Relaxed structures from a DFT study of interstitial O near the interface of SiO2 on 4H-SiC(11-20)

They can include metastable forms and reference structures, such as a clean host or a free molecule. Learned potentials proposed many of the starting structures, and made any amorphous part.

A periodic cell (C80H4O58Si106, charge -1, net moment 1 μB), relaxed in r2SCAN:
248
Lattice="10.6618 0 0 0 10.0772 0 0.455 0.5969 26.1351" pbc="T T T"
C 4.448 7.065 0.484
Si 2.793 0.152 0.637
C 8.046 1.973 0.557
C 2.815 2.071 0.595
Si 4.541 5.16 0.633
C 6.251 4.407 0.711
Si 8.078 0.068 0.827
Si 6.27 2.557 0.765
Si 1.017 2.662 0.791
C 0.905 4.549 0.764
Si 9.863 5.346 0.781
C 9.99 7.223 0.775
C 1.062 9.521 0.79
Si 1.117 7.672 0.911
C 6.665 8.948 1.315
O 6.912 6.561 1.675
Si 3.709 2.658 2.198
Si 8.995 2.7 2.156
C 3.685 4.562 2.212
Si 7.161 5.005 2.202
Si 3.751 7.706 2.181
C 3.685 9.603 2.203
Si 0.182 0.236 2.277
C 5.46 1.955 2.303
C 0.139 2.103 2.292
C 8.985 4.608 2.255
Si 1.899 5.17 2.276
C 7.266 7.806 2.273
Si 9.138 7.911 2.312
C 9.115 9.757 2.321
Si 5.484 10.116 2.341
C 1.996 7.04 2.355
C 4.64 7.133 3.748
Si 2.829 0.183 3.777
Si 8.156 0.24 3.847
C 2.805 2.078 3.76
C 8.143 2.113 3.77
Si 1.027 2.717 3.824
Si 6.351 2.676 3.809
C 1.01 4.592 3.82
C 6.34 4.574 3.802
Si 4.588 5.226 3.767
Si 9.893 5.23 3.789
C 9.936 7.132 3.812
Si 1.068 7.736 3.833
C 1.064 9.631 3.803
Si 6.371 7.874 3.912
C 6.358 9.719 3.946
Si 0.16 0.195 5.345
Si 3.687 2.725 5.316
Si 9.03 2.725 5.325
C 3.693 4.61 5.313
C 9.024 4.611 5.339
Si 1.919 5.224 5.342
Si 7.241 5.233 5.325
Si 3.719 7.753 5.309
Si 9.047 7.757 5.349
C 3.706 9.643 5.333
Si 5.463 0.242 5.416
C 0.14 2.086 5.352
C 5.462 2.117 5.379
C 1.943 7.123 5.358
C 7.276 7.126 5.354
C 9.045 9.646 5.359
Si 4.597 5.237 6.848
C 4.604 7.131 6.849
Si 2.811 0.197 6.869
Si 8.147 0.204 6.89
C 2.807 2.091 6.864
C 8.139 2.096 6.87
Si 1.032 2.718 6.883
Si 6.366 2.732 6.899
C 1.036 4.603 6.884
C 6.371 4.612 6.879
Si 9.925 5.234 6.875
C 9.936 7.13 6.879
Si 1.05 7.754 6.885
Si 6.378 7.756 6.886
C 1.04 9.641 6.886
C 6.372 9.647 6.917
Si 0.147 0.2 8.422
Si 5.48 0.2 8.435
C 5.472 2.093 8.434
C 10.803 2.094 8.435
Si 3.697 2.714 8.401
Si 9.025 2.722 8.411
C 3.709 4.603 8.4
C 9.041 4.606 8.412
Si 1.931 5.234 8.413
Si 7.267 5.229 8.412
C 1.941 7.129 8.414
C 7.272 7.127 8.413
Si 3.715 7.753 8.387
Si 9.046 7.756 8.413
C 3.705 9.641 8.409
C 9.036 9.644 8.423
C 2.804 2.084 9.933
Si 4.606 5.227 9.937
Si 9.938 5.235 9.935
C 4.612 7.123 9.914
C 9.945 7.129 9.944
Si 1.054 7.755 9.945
Si 6.388 7.753 9.94
Si 2.811 10.27 9.944
C 8.138 2.091 9.958
Si 1.032 2.716 9.976
Si 6.362 2.718 9.965
C 1.051 4.602 9.961
C 6.381 4.604 9.956
C 1.034 9.646 9.962
C 6.367 9.643 9.968
Si 8.143 10.274 9.954
Si 3.726 7.737 11.441
C 5.463 2.091 11.516
C 10.792 2.104 11.543
Si 3.686 2.705 11.458
Si 9.023 2.716 11.488
C 3.719 4.587 11.479
C 9.057 4.604 11.477
Si 1.952 5.23 11.492
Si 7.279 5.233 11.479
C 1.951 7.126 11.474
C 7.304 7.128 11.466
Si 9.073 7.76 11.479
C 3.699 9.627 11.484
C 9.031 9.646 11.489
Si 5.464 10.277 11.493
Si 10.804 10.284 11.502
C 2.754 2.056 12.944
C 4.675 7.059 12.913
C 8.104 2.07 13.023
C 6.403 4.593 13.04
Si 4.622 5.182 13.014
Si 9.973 5.252 12.988
C 9.976 7.135 13.025
Si 1.095 7.765 13.021
Si 6.408 7.763 12.971
C 1.02 9.642 13.04
C 6.33 9.652 13.024
Si 2.786 10.255 13.014
Si 8.108 10.251 13.017
Si 1.037 2.747 13.091
Si 6.352 2.711 13.066
C 1.103 4.643 13.07
Si 3.881 7.7 14.406
Si 3.588 2.615 14.463
Si 8.992 2.755 14.465
C 9.061 4.633 14.502
Si 7.311 5.32 14.513
C 2.099 7.224 14.533
C 7.286 7.18 14.518
Si 9.045 7.722 14.549
C 3.745 9.541 14.503
C 9.01 9.578 14.5
Si 10.72 10.235 14.544
C 5.376 2.059 14.596
C 10.736 2.055 14.625
C 3.748 4.52 14.603
Si 2.015 5.345 14.611
Si 5.472 10.242 14.609
H 8.518 9.951 15.406
H 2.888 2.114 15.663
O 4.777 7.275 15.746
O 0.986 5.068 15.844
O 3.08 9.49 15.829
O 5.487 2.717 15.911
O 6.459 5.028 15.879
Si 10.04 5.331 15.935
O 9.725 6.942 15.878
O 0.583 9.473 15.896
O 6.216 9.479 15.869
O 0.339 2.439 16.044
O 8.45 2.371 15.984
Si 5.008 4.311 15.995
Si 6.313 7.83 15.98
Si 1.808 8.413 15.956
Si 9.675 2.826 16.974
O 9.621 4.448 17.247
O 1.705 7.554 17.309
O 4.368 4.644 17.429
O 6.957 7.477 17.432
O 9.617 2.081 18.372
Si 1.805 7.733 18.902
Si 7.191 8.101 18.917
Si 4.56 4.196 18.957
O 8.67 8.778 18.988
O 3.393 7.959 19.15
O 5.911 9.084 19.14
O 3.948 2.733 19.165
O 6.128 4.169 19.32
O 0.722 8.883 19.29
O 3.681 10.363 19.61
O 1.455 6.405 19.77
Si 4.444 8.983 19.817
O 3.788 5.207 19.927
Si 9.299 2.042 19.951
Si 9.932 9.133 19.97
O 7.142 7.039 20.125
Si 3.263 1.7 20.175
O 1.671 1.943 20.204
O 7.747 2.341 20.259
O 9.737 0.582 20.43
Si 6.862 3.626 20.66
O 10.143 3.131 20.787
Si 2.476 5.619 20.764
Si 0.985 2.904 21.315
O 7.724 4.825 21.283
O 9.94 8.293 21.342
O 1.722 4.34 21.376
O 4.616 8.582 21.367
Si 7.184 6.314 21.572
O 3.676 1.821 21.727
O 5.77 3.271 21.774
O 3.021 6.544 21.972
O 5.692 6.357 22.222
Si 4.392 7.322 22.354
Si 4.961 2.175 22.622
O 8.218 6.947 22.63
Si 9.098 8.293 22.718
O 5.851 0.852 22.771
O 1.032 2.209 22.786
O 8.113 9.571 22.779
Si 7.108 10.468 23.677
O 4.227 7.894 23.838
O 7.871 1.78 24.049
O 4.489 2.78 24.032
O 9.94 3.5 24.033
O 10.128 8.288 23.971
Si 0.817 3.017 24.181
O 2.174 3.937 24.316
O 7.582 4.369 24.404
Si 8.549 3.066 24.771
O 6.443 9.578 24.845
Si 3.598 3.602 25.1
O 7.307 7.21 25.187
Si 3.782 8.339 25.311
Si 7.719 5.641 25.443
Si 10.258 8.961 25.436
O 4.259 5.044 25.461
O 3.801 9.989 25.458
O 2.292 7.769 25.642
O 0.873 10.005 25.588
O 9.025 9.999 25.58
O 0.746 2.437 25.692
O 9.34 5.608 25.657
H 5.976 2.538 25.787
H 1.883 5.535 26.024
Si 6.529 8.436 26.036

A periodic cell (C80H4O58Si106, charge -2), relaxed in r2SCAN:
248
Lattice="10.6618 0 0 0 10.0772 0 0.455 0.5969 26.1351" pbc="T T T"
Si 6.026 8.265 0.144
Si 4.891 5.429 0.194
C 4.474 7.257 0.518
C 2.82 2.128 0.621
C 8.101 2.076 0.606
Si 2.786 0.215 0.653
C 0.877 4.559 0.749
Si 9.832 5.372 0.713
Si 7.958 0.197 0.809
Si 1.02 2.672 0.804
C 10.034 7.229 0.769
O 7.21 7.276 0.782
C 1.055 9.543 0.775
Si 6.292 2.663 0.859
C 6.385 4.514 0.873
Si 1.136 7.693 0.9
C 6.245 9.842 0.876
Si 0.096 0.196 2.25
Si 9.018 2.733 2.153
Si 3.694 2.792 2.206
C 3.673 4.63 2.208
C 7.358 7.08 2.236
Si 3.715 7.756 2.191
C 3.627 9.658 2.24
Si 5.392 0.242 2.31
C 0.119 2.077 2.296
C 9.031 4.618 2.255
Si 1.933 5.195 2.254
Si 7.252 5.186 2.32
Si 9.091 7.793 2.289
C 8.993 9.668 2.287
C 5.411 2.108 2.385
C 1.976 7.071 2.364
Si 4.555 5.236 3.711
C 4.599 7.144 3.743
Si 6.351 7.799 3.712
Si 2.776 0.21 3.768
Si 8.1 0.219 3.8
C 2.781 2.1 3.772
C 8.122 2.116 3.758
Si 1.013 2.718 3.811
Si 6.335 2.735 3.836
C 1.013 4.596 3.817
Si 9.918 5.233 3.788
C 9.949 7.132 3.826
Si 1.053 7.748 3.827
C 1.01 9.638 3.8
C 6.327 9.67 3.848
C 6.341 4.609 3.851
Si 0.123 0.199 5.326
Si 3.68 2.727 5.301
Si 9.011 2.725 5.303
C 3.694 4.615 5.323
C 9.015 4.612 5.337
Si 1.921 5.233 5.324
Si 7.237 5.249 5.332
C 7.253 7.143 5.287
Si 3.708 7.76 5.287
Si 9.026 7.764 5.32
C 3.679 9.65 5.326
C 9.01 9.653 5.343
Si 5.455 0.205 5.351
C 0.121 2.091 5.354
C 5.454 2.097 5.378
C 1.935 7.13 5.36
Si 4.582 5.239 6.843
C 4.593 7.135 6.842
Si 6.366 7.762 6.83
Si 2.796 0.2 6.85
Si 8.125 0.203 6.865
C 2.793 2.096 6.862
C 8.125 2.098 6.869
Si 1.018 2.719 6.872
Si 6.348 2.725 6.881
C 1.026 4.607 6.881
C 6.359 4.614 6.889
Si 9.913 5.239 6.856
C 9.918 7.135 6.872
Si 1.035 7.757 6.866
C 1.02 9.646 6.878
C 6.352 9.647 6.893
Si 5.465 0.198 8.408
Si 10.795 0.2 8.405
C 5.462 2.094 8.432
C 10.791 2.095 8.432
Si 3.684 2.717 8.387
Si 9.017 2.72 8.397
C 3.697 4.606 8.405
C 9.028 4.608 8.407
Si 1.922 5.236 8.402
Si 7.252 5.24 8.401
C 1.928 7.132 8.41
C 7.259 7.134 8.388
Si 3.705 7.755 8.37
Si 9.033 7.759 8.393
C 3.688 9.643 8.403
C 9.02 9.647 8.412
C 2.794 2.086 9.93
Si 4.593 5.231 9.93
Si 9.925 5.236 9.927
C 4.601 7.126 9.91
C 9.933 7.131 9.938
Si 1.043 7.757 9.934
Si 6.376 7.756 9.916
Si 2.798 10.27 9.931
Si 8.131 10.275 9.937
C 8.126 2.093 9.951
Si 1.02 2.717 9.963
Si 6.35 2.716 9.957
C 1.038 4.605 9.958
C 6.369 4.605 9.954
C 1.021 9.649 9.956
C 6.354 9.645 9.954
Si 3.717 7.738 11.433
C 5.453 2.092 11.51
C 10.782 2.106 11.538
Si 3.677 2.705 11.452
Si 9.012 2.717 11.478
C 3.708 4.588 11.48
C 9.046 4.605 11.473
Si 1.941 5.234 11.484
Si 7.268 5.233 11.473
C 1.941 7.129 11.47
C 7.293 7.13 11.454
Si 9.063 7.761 11.468
C 3.688 9.629 11.477
C 9.018 9.648 11.48
Si 5.454 10.277 11.477
Si 10.793 10.284 11.492
C 2.747 2.059 12.942
C 4.667 7.059 12.909
C 8.096 2.072 13.019
C 6.392 4.594 13.037
Si 4.612 5.182 13.017
Si 9.964 5.255 12.981
C 9.968 7.138 13.019
Si 1.087 7.767 13.014
Si 6.4 7.763 12.961
C 1.011 9.644 13.033
C 6.319 9.653 13.013
Si 2.778 10.256 13.005
Si 8.098 10.251 13.008
Si 1.028 2.748 13.084
Si 6.342 2.711 13.057
C 1.095 4.644 13.066
Si 3.876 7.701 14.403
Si 3.581 2.617 14.461
Si 8.985 2.755 14.463
C 9.052 4.634 14.494
Si 7.302 5.323 14.506
C 2.094 7.225 14.526
C 7.277 7.182 14.51
Si 9.036 7.724 14.541
C 3.737 9.543 14.494
C 9.001 9.58 14.493
Si 10.712 10.236 14.537
C 5.369 2.06 14.588
C 10.729 2.057 14.618
C 3.742 4.521 14.615
Si 2.006 5.347 14.609
Si 5.464 10.241 14.599
H 8.51 9.952 15.399
H 2.888 2.108 15.661
O 4.774 7.28 15.744
O 0.974 5.073 15.838
O 3.071 9.495 15.819
O 5.488 2.711 15.903
O 6.458 5.025 15.873
Si 10.029 5.334 15.929
O 9.716 6.945 15.869
O 0.576 9.471 15.887
O 6.21 9.482 15.859
O 0.336 2.445 16.035
O 8.449 2.371 15.985
Si 5.011 4.304 16.013
Si 6.313 7.833 15.983
Si 1.803 8.413 15.952
Si 9.675 2.829 16.976
O 9.611 4.453 17.238
O 1.711 7.548 17.297
O 6.972 7.481 17.425
O 4.415 4.625 17.464
O 9.64 2.092 18.374
Si 1.825 7.724 18.895
Si 7.215 8.09 18.927
Si 4.611 4.209 19.01
O 8.691 8.779 18.982
O 3.411 7.964 19.124
O 5.932 9.068 19.138
O 4.008 2.75 19.235
O 0.74 8.87 19.276
O 6.173 4.186 19.39
O 3.71 10.377 19.547
O 1.481 6.39 19.749
Si 4.456 8.993 19.803
O 3.826 5.242 19.94
Si 9.351 2.047 19.965
Si 9.956 9.12 19.973
O 7.191 7.022 20.124
Si 3.328 1.684 20.216
O 1.738 1.942 20.239
O 7.81 2.369 20.284
O 9.794 0.578 20.408
Si 6.903 3.625 20.734
O 10.21 3.133 20.784
Si 2.505 5.641 20.776
Si 1.044 2.909 21.34
O 9.966 8.258 21.331
O 1.777 4.347 21.383
O 7.721 4.848 21.374
O 4.598 8.636 21.358
Si 7.166 6.347 21.609
O 3.76 1.721 21.76
O 5.829 3.175 21.823
O 3.005 6.606 21.963
O 5.642 6.392 22.151
Si 4.378 7.383 22.368
O 8.198 9.678 22.63
Si 5.002 2.119 22.715
O 8.161 7.033 22.671
Si 9.104 8.343 22.706
O 1.089 2.219 22.803
O 5.855 0.791 22.974
Si 7.206 10.376 23.723
O 4.19 7.992 23.823
O 10.081 8.346 23.991
O 7.943 1.686 24.138
O 4.48 2.804 24.058
O 9.977 3.473 24.063
Si 0.862 3.021 24.206
O 2.193 3.968 24.333
O 7.61 4.203 24.447
O 6.764 9.136 24.67
Si 8.613 2.987 24.844
O 6.418 6.46 24.951
Si 3.627 3.663 25.138
Si 3.809 8.445 25.316
O 4.277 5.111 25.434
Si 7.646 5.52 25.413
O 3.792 10.094 25.435
Si 10.236 8.996 25.475
O 9.263 5.788 25.566
O 0.889 10 25.564
O 0.788 2.418 25.702
O 2.348 7.801 25.652
O 9.046 10.054 25.659
H 5.956 2.848 25.836
H 1.891 5.526 26.022

A periodic cell (C80H4O58Si106, charge +2), relaxed in r2SCAN:
248
Lattice="10.6618 0 0 0 10.0772 0 0.455 0.5969 26.1351" pbc="T T T"
C 8.072 2.058 0.536
C 4.497 7.109 0.5
Si 2.823 0.183 0.601
C 2.834 2.092 0.575
Si 4.557 5.2 0.645
Si 1.033 2.678 0.748
Si 9.911 5.373 0.742
C 10.093 7.239 0.667
Si 8.174 0.183 0.754
Si 6.313 2.67 0.775
C 0.928 4.564 0.756
C 6.326 4.582 0.794
C 1.104 9.545 0.753
Si 1.189 7.694 0.851
C 6.726 9.05 1.264
C 7.434 7.963 1.762
Si 9.015 2.728 2.142
Si 9.278 7.942 2.149
Si 0.222 0.263 2.249
Si 3.701 2.665 2.176
C 3.693 4.572 2.204
C 8.983 4.684 2.245
Si 3.733 7.72 2.196
C 3.7 9.612 2.186
Si 5.459 0.07 2.329
C 5.478 1.971 2.274
C 0.146 2.133 2.261
Si 7.177 5.093 2.321
Si 1.906 5.178 2.269
C 1.995 7.051 2.331
C 9.149 9.785 2.268
O 6.801 6.928 2.449
C 2.805 2.08 3.74
C 8.136 2.103 3.735
C 9.889 7.153 3.74
Si 2.827 0.186 3.777
Si 8.177 0.215 3.811
Si 1.022 2.72 3.81
Si 6.347 2.655 3.817
C 1.009 4.6 3.808
C 6.316 4.562 3.831
Si 4.534 5.194 3.792
Si 9.897 5.243 3.799
C 4.525 7.102 3.8
Si 1.054 7.747 3.812
C 1.066 9.638 3.778
C 6.382 9.591 3.86
Si 6.21 7.741 4.011
Si 0.156 0.19 5.338
C 0.136 2.081 5.33
C 5.461 2.067 5.345
Si 3.677 2.694 5.319
Si 9.025 2.71 5.318
C 3.669 4.583 5.324
C 9.016 4.603 5.325
C 7.245 7.09 5.348
Si 9.022 7.758 5.326
C 3.694 9.628 5.321
C 9.033 9.64 5.329
Si 5.462 0.185 5.394
Si 1.893 5.22 5.355
Si 7.235 5.193 5.371
C 1.883 7.116 5.353
Si 3.642 7.742 5.354
C 2.792 2.076 6.85
C 8.129 2.082 6.85
Si 2.794 0.185 6.878
Si 8.137 0.188 6.885
Si 1.016 2.702 6.89
Si 6.349 2.696 6.896
C 1.014 4.59 6.879
C 6.344 4.582 6.884
Si 4.566 5.214 6.878
Si 9.904 5.224 6.882
C 4.57 7.112 6.853
C 9.897 7.12 6.853
Si 1.009 7.745 6.895
Si 6.345 7.737 6.913
C 1.021 9.631 6.871
C 6.361 9.622 6.892
C 5.457 2.073 8.418
C 10.788 2.079 8.421
Si 3.678 2.697 8.407
Si 9.014 2.703 8.416
C 3.683 4.586 8.403
C 9.017 4.591 8.402
Si 1.908 5.219 8.428
Si 7.242 5.215 8.43
C 1.909 7.116 8.407
C 7.246 7.109 8.41
Si 3.683 7.737 8.409
Si 9.019 7.742 8.415
C 3.684 9.625 8.401
C 9.016 9.63 8.406
Si 5.458 10.258 8.437
Si 10.791 10.264 8.426
C 2.785 2.069 9.924
C 8.119 2.077 9.942
Si 9.914 5.221 9.948
C 4.586 7.108 9.916
C 9.918 7.115 9.933
Si 1.012 2.702 9.981
Si 6.343 2.698 9.974
C 1.025 4.588 9.957
C 6.355 4.585 9.954
Si 4.58 5.214 9.954
Si 1.027 7.742 9.957
Si 6.36 7.739 9.954
C 1.012 9.633 9.954
C 6.346 9.627 9.954
Si 2.788 10.255 9.953
Si 8.122 10.259 9.956
C 5.443 2.077 11.506
C 10.772 2.091 11.533
Si 3.667 2.691 11.466
Si 9.003 2.703 11.491
C 3.693 4.573 11.478
C 9.032 4.59 11.472
Si 1.927 5.22 11.503
Si 7.256 5.217 11.493
C 1.926 7.114 11.472
C 7.279 7.114 11.462
Si 3.699 7.724 11.456
Si 9.048 7.746 11.486
C 3.676 9.614 11.478
C 9.007 9.632 11.479
Si 5.44 10.263 11.496
Si 10.781 10.27 11.508
C 2.734 2.045 12.939
C 4.65 7.046 12.914
C 8.084 2.058 13.014
C 6.377 4.58 13.038
Si 4.597 5.169 13.028
Si 9.95 5.242 12.995
C 9.952 7.125 13.02
Si 1.07 7.754 13.03
Si 6.383 7.75 12.979
C 0.997 9.631 13.035
C 6.305 9.641 13.017
Si 2.763 10.244 13.02
Si 8.083 10.239 13.02
Si 1.018 2.735 13.096
Si 6.331 2.699 13.07
C 1.079 4.631 13.067
Si 3.857 7.689 14.415
Si 3.566 2.604 14.469
Si 8.972 2.742 14.466
C 9.038 4.621 14.498
Si 7.291 5.31 14.518
C 2.075 7.213 14.533
C 7.263 7.169 14.515
C 3.722 9.531 14.502
C 8.986 9.568 14.496
Si 10.696 10.225 14.549
C 5.355 2.049 14.595
C 10.716 2.044 14.62
C 3.723 4.509 14.605
Si 1.991 5.336 14.621
Si 9.021 7.712 14.555
Si 5.448 10.232 14.615
H 8.493 9.943 15.401
H 2.858 2.092 15.658
O 4.756 7.262 15.746
O 0.96 5.057 15.845
O 3.057 9.481 15.824
O 5.458 2.708 15.907
O 6.439 5.015 15.877
Si 10.016 5.32 15.942
O 9.703 6.931 15.874
O 0.559 9.459 15.894
O 6.197 9.467 15.864
O 0.319 2.434 16.031
O 8.429 2.353 15.979
Si 4.987 4.304 16.003
Si 6.292 7.819 15.985
Si 1.786 8.402 15.963
Si 9.655 2.813 16.969
O 9.591 4.434 17.245
O 1.697 7.544 17.315
O 4.358 4.656 17.436
O 6.944 7.47 17.431
O 9.614 2.064 18.365
Si 1.812 7.762 18.902
Si 7.205 8.131 18.894
O 8.679 8.823 18.93
Si 4.572 4.234 18.968
O 3.404 7.977 19.142
O 5.922 9.107 19.131
O 4.025 2.747 19.187
O 6.141 4.26 19.342
O 0.739 8.931 19.268
O 3.676 10.38 19.63
O 1.453 6.464 19.812
Si 4.455 9.005 19.799
Si 9.296 2.054 19.94
O 3.769 5.219 19.943
Si 9.937 9.167 19.915
O 7.199 7.097 20.136
Si 3.284 1.732 20.167
O 1.697 2.009 20.182
O 7.748 2.372 20.255
O 9.73 0.596 20.443
Si 6.888 3.674 20.649
O 10.14 3.147 20.777
Si 2.471 5.658 20.784
Si 0.988 2.951 21.286
O 7.771 4.853 21.299
O 9.916 8.285 21.274
O 1.701 4.393 21.416
O 4.641 8.602 21.357
Si 7.22 6.342 21.556
O 3.681 1.86 21.733
O 5.809 3.316 21.789
O 3.047 6.563 22.009
O 5.725 6.36 22.208
Si 4.434 7.331 22.318
Si 4.976 2.219 22.591
O 8.208 6.989 22.674
Si 9.12 8.317 22.657
O 5.867 0.886 22.764
O 1.041 2.249 22.771
O 8.152 9.613 22.78
Si 7.152 10.542 23.613
O 4.361 7.907 23.839
O 10.175 8.334 23.903
O 4.531 2.795 24.039
O 9.965 3.589 24.022
O 7.898 1.84 24.054
Si 0.841 3.067 24.141
O 2.203 3.982 24.332
O 7.567 4.428 24.443
Si 8.579 3.139 24.727
O 6.511 9.684 24.864
Si 3.636 3.631 25.074
O 7.404 7.28 25.279
Si 3.834 8.373 25.261
Si 10.332 9.008 25.345
O 3.861 10.015 25.443
O 4.33 5.062 25.476
Si 7.775 5.69 25.451
O 0.947 10.039 25.539
O 9.384 5.636 25.635
O 2.371 7.774 25.602
O 9.097 10.046 25.558
O 0.747 2.469 25.657
H 5.99 2.802 25.757
Si 6.493 8.475 25.918
H 1.899 5.562 26.014

A periodic cell (C80H4O58Si106, charge +1, net moment 1 μB), relaxed in r2SCAN:
248
Lattice="10.6618 0 0 0 10.0772 0 0.455 0.5969 26.1351" pbc="T T T"
C 8.063 2.046 0.539
C 4.505 7.109 0.493
Si 2.829 0.175 0.613
C 2.837 2.088 0.58
Si 4.563 5.21 0.643
C 10.088 7.244 0.693
Si 8.131 0.149 0.753
Si 1.037 2.68 0.758
Si 6.31 2.67 0.784
C 0.926 4.566 0.763
C 6.324 4.576 0.8
Si 9.906 5.381 0.757
C 1.106 9.546 0.758
Si 1.183 7.695 0.863
C 6.688 9.025 1.198
C 7.454 7.929 1.845
Si 9.01 2.721 2.139
Si 0.213 0.264 2.243
Si 3.713 2.661 2.181
C 3.696 4.57 2.207
Si 3.745 7.718 2.189
Si 9.247 7.944 2.184
C 3.708 9.61 2.193
C 5.481 1.967 2.283
C 0.149 2.135 2.266
C 8.975 4.679 2.254
Si 7.163 5.101 2.33
Si 1.911 5.179 2.272
C 2 7.05 2.339
C 9.149 9.79 2.257
Si 5.501 10.117 2.311
O 6.776 6.849 2.504
C 2.807 2.075 3.744
C 8.136 2.094 3.74
Si 2.834 0.178 3.768
Si 8.171 0.199 3.799
Si 6.344 2.644 3.818
Si 1.026 2.717 3.808
C 6.313 4.543 3.844
C 1.011 4.596 3.813
Si 4.538 5.191 3.792
Si 9.897 5.24 3.799
C 4.531 7.099 3.807
C 9.907 7.148 3.759
Si 1.058 7.743 3.816
C 1.066 9.636 3.778
C 6.379 9.58 3.873
Si 6.238 7.721 3.983
Si 0.157 0.183 5.331
C 0.137 2.076 5.332
Si 3.681 2.686 5.316
Si 9.024 2.702 5.312
C 3.67 4.576 5.329
C 9.018 4.595 5.33
Si 3.65 7.737 5.347
Si 9.026 7.75 5.325
C 3.694 9.622 5.325
C 9.034 9.633 5.329
Si 5.467 0.169 5.386
C 5.461 2.055 5.352
Si 1.896 5.217 5.353
Si 7.236 5.186 5.369
C 1.89 7.112 5.36
C 7.251 7.083 5.356
Si 2.797 0.178 6.871
Si 8.137 0.181 6.878
C 2.793 2.07 6.853
C 8.13 2.076 6.853
Si 1.017 2.697 6.886
Si 6.349 2.688 6.892
C 1.016 4.585 6.882
C 6.345 4.575 6.888
Si 4.569 5.209 6.874
Si 9.905 5.219 6.879
C 4.574 7.106 6.857
C 9.901 7.115 6.861
Si 1.013 7.74 6.892
Si 6.351 7.731 6.906
C 1.022 9.627 6.873
C 6.361 9.616 6.899
C 5.458 2.068 8.421
C 10.788 2.075 8.423
Si 3.679 2.692 8.403
Si 9.014 2.698 8.41
C 3.685 4.581 8.405
C 9.018 4.586 8.405
Si 1.91 5.215 8.424
Si 7.243 5.21 8.426
C 1.912 7.111 8.41
C 7.248 7.104 8.413
Si 3.688 7.732 8.403
Si 9.021 7.737 8.412
C 3.685 9.62 8.402
C 9.017 9.625 8.407
Si 5.461 10.252 8.432
Si 10.792 10.259 8.42
C 2.786 2.065 9.925
C 8.119 2.073 9.943
Si 4.581 5.21 9.949
Si 9.915 5.217 9.944
C 4.588 7.104 9.918
C 9.92 7.111 9.936
Si 2.79 10.25 9.947
Si 1.013 2.698 9.976
Si 6.343 2.694 9.97
C 1.027 4.584 9.958
C 6.357 4.581 9.955
Si 1.029 7.738 9.953
Si 6.362 7.734 9.95
C 1.013 9.629 9.954
C 6.347 9.623 9.957
Si 8.123 10.255 9.951
C 5.443 2.074 11.507
C 10.773 2.088 11.534
Si 3.667 2.688 11.462
Si 9.003 2.699 11.486
C 3.694 4.569 11.478
C 9.034 4.587 11.473
Si 1.928 5.217 11.499
Si 7.257 5.214 11.489
C 1.927 7.111 11.473
C 7.28 7.111 11.464
Si 3.702 7.721 11.451
Si 9.05 7.743 11.483
C 3.677 9.611 11.478
C 9.008 9.629 11.479
Si 5.442 10.26 11.492
Si 10.782 10.267 11.504
C 2.734 2.043 12.938
C 4.652 7.043 12.914
C 8.084 2.056 13.013
C 6.379 4.578 13.038
Si 4.598 5.167 13.024
Si 9.951 5.24 12.991
C 9.954 7.122 13.021
Si 6.385 7.748 12.976
Si 1.072 7.752 13.027
C 0.998 9.629 13.035
C 6.306 9.638 13.016
Si 2.764 10.241 13.015
Si 8.084 10.236 13.016
Si 1.017 2.733 13.093
Si 6.331 2.696 13.066
C 1.08 4.629 13.066
Si 3.859 7.687 14.411
Si 3.566 2.602 14.465
Si 8.971 2.741 14.462
C 9.039 4.62 14.495
Si 7.291 5.309 14.515
C 2.077 7.211 14.531
C 7.264 7.168 14.516
C 3.723 9.529 14.498
C 8.987 9.566 14.494
Si 10.697 10.224 14.545
C 5.355 2.048 14.592
C 10.715 2.043 14.62
C 3.724 4.507 14.602
Si 1.992 5.334 14.617
Si 9.022 7.711 14.551
Si 5.449 10.231 14.609
H 8.494 9.94 15.4
H 2.861 2.093 15.656
O 4.757 7.264 15.745
O 0.961 5.056 15.842
O 3.057 9.482 15.82
O 5.46 2.707 15.904
O 6.441 5.014 15.875
Si 10.017 5.32 15.937
O 9.705 6.931 15.872
O 0.56 9.459 15.891
O 6.197 9.47 15.862
O 0.314 2.432 16.034
O 8.425 2.356 15.975
Si 4.988 4.303 15.999
Si 6.292 7.821 15.984
Si 1.787 8.402 15.958
Si 9.649 2.816 16.968
O 9.59 4.437 17.241
O 1.699 7.547 17.311
O 4.357 4.656 17.429
O 6.941 7.48 17.433
O 9.594 2.075 18.367
Si 1.804 7.768 18.899
Si 7.192 8.147 18.898
O 8.668 8.836 18.935
Si 4.572 4.234 18.962
O 3.395 7.987 19.143
O 5.906 9.122 19.121
O 4.038 2.74 19.17
O 6.141 4.277 19.332
O 0.727 8.937 19.254
O 3.657 10.386 19.64
O 1.443 6.465 19.797
Si 4.444 9.016 19.807
Si 9.286 2.066 19.947
O 3.75 5.21 19.926
Si 9.931 9.174 19.919
O 7.178 7.115 20.135
Si 3.282 1.748 20.167
O 1.697 2.034 20.175
O 7.74 2.397 20.265
O 9.73 0.608 20.434
Si 6.883 3.706 20.653
O 10.137 3.157 20.775
Si 2.46 5.662 20.774
Si 0.983 2.96 21.293
O 7.771 4.886 21.291
O 9.927 8.291 21.274
O 1.686 4.407 21.416
O 4.637 8.61 21.359
Si 7.209 6.37 21.565
O 3.679 1.897 21.726
O 5.785 3.374 21.779
O 3.037 6.575 21.984
O 5.711 6.371 22.204
Si 4.42 7.341 22.327
Si 4.983 2.248 22.581
O 5.898 0.931 22.676
O 8.19 7.036 22.668
Si 9.127 8.349 22.662
O 8.197 9.672 22.734
O 1.038 2.254 22.77
Si 7.147 10.551 23.575
O 4.312 7.9 23.836
O 10.176 8.34 23.91
O 4.537 2.792 24.037
O 9.957 3.571 24.024
O 7.865 1.855 24.058
Si 0.836 3.064 24.152
O 2.208 3.969 24.329
O 7.574 4.449 24.451
Si 8.564 3.142 24.744
O 6.463 9.623 24.718
Si 3.641 3.625 25.083
O 7.417 7.302 25.309
Si 3.838 8.365 25.281
Si 10.323 9.006 25.365
O 3.864 10.012 25.449
O 4.331 5.057 25.477
Si 7.776 5.715 25.471
O 0.943 10.037 25.548
O 9.093 10.052 25.538
O 9.39 5.633 25.644
O 2.365 7.777 25.613
O 0.75 2.471 25.666
H 5.986 2.798 25.768
Si 6.523 8.551 25.93
H 1.896 5.567 26.022
